First-principles data

Compound & Case & Functional & Remark & Quadrupole coupling C_Q of ¹¹⁵In [MHz] \\
\hline
a-InGaZnO$_{4}$ at a low density of 4.75 g/cm³ & In atom (bonded to 5 O; 3.74 Å from the defect) at an O vacancy holding two H (charge +2; as one H on metal and a hydroxyl; the missing O was bonded to 2 In, 1 Ga and 1 Zn; nearest metals Zn at 2.0 Å, Ga at 2.1 Å, In at 2.6 Å, In at 2.7 Å and Ga at 3.3 Å) & HSE06 on r2SCAN geometries & such values missed their lab check, which had only other elements; a learned potential made the glass & 234 \\